## monoclinic ordered Al0.5Ga1.5O3 [Cm, #8]
revPBE+D3 results
mixing enthalpy with respect to C2/m Al2O3 and C2/m Ga2O3: -1.862 meV/atom